DFT-HSE06 run on α-aluminum oxide, fluorine at the oxygen position (F_O), q = 0, S = 1/2, approximately C2 symmetry (remark: this charge is never the stable one) finished: net unpaired spin on all aluminum atoms combined = 0.50 electrons, net unpaired spin on all fluorine atoms combined = 0.17 electrons, net unpaired spin on all oxygen atoms combined = 0.34 electrons